Simulation summary

Cd₃HgS₃Se [P3m1], shear strain of +3.6% between the [11̄00] and [112̄0] directions
functional: PBE
mean distance to the nearest neighbour: 2.591 Å
shortest distance from Se to its first shell of neighbours: 2.667 Å
longest distance from Se to its first shell of neighbours: 2.695 Å